{"formula": "LaBiO₂Se", "sg": "P2₁/m, monoclinic", "case": "uniaxial [001] strain of +1.5%", "xc": "MACE-MPA-0 (machine-learned potential)", "ΔE vs. the undeformed cell [meV/atom]": 1.375, "stress along the uniaxial loading direction (positive for tension) [GPa]": 1.365}
{"formula": "ScBiSb2Se2Te4", "sg": "Pm", "case": "+0.5% biaxial strain in the (010) plane", "xc": "rVV10", "ΔE vs. the undeformed cell [meV/atom]": 0.307, "mean in-plane stress σ∥ (positive = tensile) [GPa]": 0.304}
{"formula": "beta-PbO2", "sg": "P42/mnm", "case": "+1.5% uniaxial strain along [100]", "xc": "PBEsol", "ΔE vs. the undeformed cell [meV/atom]": 0.524, "stress along the uniaxial loading direction (positive for tension) [GPa]": 0.823}
{"formula": "AcZn₂VN₄", "sg": "I4̄2m, tetragonal", "case": "uniaxial [001] strain of +1%", "xc": "r2SCAN", "ΔE vs. the undeformed cell [meV/atom]": 0.319, "stress along the uniaxial loading direction (positive for tension) [GPa]": 0.761}
{"formula": "NaYRuH₆", "sg": "F4̄3m, cubic", "case": "(111)-plane biaxial strain: -0.8%", "xc": "vdW-DF3-opt2", "ΔE vs. the undeformed cell [meV/atom]": 0.633, "mean in-plane stress σ∥ (positive = tensile) [GPa]": -1.220}
{"formula": "Al₂BP₂As", "sg": "I4̄m2, tetragonal", "case": "uniaxial [100] strain of +2%", "xc": "PET-OMat-S (machine-learned potential)", "ΔE vs. the undeformed cell [meV/atom]": 3.178, "stress along the uniaxial loading direction (positive for tension) [GPa]": 2.729}
{"formula": "In₃AlP₃Sb", "sg": "Pmm2, orthorhombic", "case": "(100)-plane biaxial strain: +2%", "xc": "PBEsol", "ΔE vs. the undeformed cell [meV/atom]": 7.887, "mean in-plane stress σ∥ (positive = tensile) [GPa]": 2.381}
{"formula": "Fr2AsCl5", "sg": "I4mm", "case": "+1.5% biaxial strain in the (001) plane", "xc": "r2SCAN", "ΔE vs. the undeformed cell [meV/atom]": 0.691, "mean in-plane stress σ∥ (positive = tensile) [GPa]": 0.199}